Hf2Cu3Ga in Fmmm, neutral Ga-on-Hf antisite (next to 10 Cu, 2 Ga and 2 Hf), 36-atom cell, from the pure elements
functional: r²SCAN
formation energy: 1.00 eV

ordered In$_{0.375}$Al$_{0.625}$P$_{0.125}$As$_{0.875}$ in R3m, rhombohedral, neutral antisite Al on the In sublattice (site 1 of 3), 48-atom simulation cell, with respect to the elemental phases
functional: GGA-PBEsol
remark: doubtful: it relaxed to a cell whose proportions differ from the given one's by over 8%
formation energy: -0.67 eV